DFT results

compound & symmetry & system & measured & method & remark & E_form [eV/atom] \\
\hline
TlCu₂S₂ & #139 & - & - & WC & doubtful: it includes the strain energy of another functional's geometry & -0.28 \\
AlGaAsP & #6 & - & - & DFT (PBE) & doubtful: it includes the strain energy of another functional's geometry & -0.46 \\
Ni₂Fe & #139 & - & - & SevenNet-l3i5 (machine-learned potential) & - & -0.06 \\
A15 V₃Si & - & - & formation enthalpy = -36 kcal/mol (298 K) & DFT (PBEsol) & - & -0.52 \\
InYN₂ & #156 & - & - & DFT (PBEsol) & - & -0.80 \\
GaIn₅Sb₃As₃ & #8 & - & - & SevenNet-l3i5+D3(BJ) (machine-learned potential) & - & -0.11 \\
TiHfBr₈ & #3 & - & - & PET-MAD-S 1.6+D3(BJ) (machine-learned potential) & - & -1.68 \\
Hf2CO & R-3m & - & - & SevenNet-0 (machine-learned potential) & - & -1.79 \\
Fe₈WMoTi₂ & #156 & - & - & DFT (PBEsol) & doubtful & -0.20 \\
Al₂B₂P₃N & #156 & - & - & DFT (PBE) & - & -0.41 \\
Pd₄SeO₃ & #121 & - & - & DFT-LDA & - & -0.50 \\
marcasite-type NiSb₂ & - & - & formation enthalpy = -74.1 kJ/mol (ε) & r2SCAN+rVV10 & - & -0.21 \\
CoMg₃Si₂O₈ & #26 & - & - & DFT (PBEsol) & - & -2.56 \\
In₃AsSb₂ & #119 & - & - & DFT-LDA & doubtful: it includes the strain energy of another functional's geometry & -0.11 \\
Ta₂PdTeS₂Se₃ & - & two-dimensional structure & - & DFT (PBEsol) & doubtful: it includes the strain energy of another functional's geometry & -0.68 \\
RuCo₃Si₈ & #221 & - & - & DFT (PBE) & doubtful: it includes the strain energy of another functional's geometry & -0.38 \\